First-principles data

Crystal	Space group	Functional	Volume [Å3/atom]
NdZnSbO	P4/nmm	r2SCAN	20.8